First-principles data

Calculations on antifluorite Na2S (Fm-3m) (+0.5% biaxial strain in the (001) plane) with DFT-PBE (remark: without LO-TO splitting) yield a top zone-centre optical mode of 197 cm^-1.
Calculations on CaAgAs (P63/mmc) with MACE-MPA-0 (machine-learned potential) yield an E_form of -0.74 eV atom⁻¹.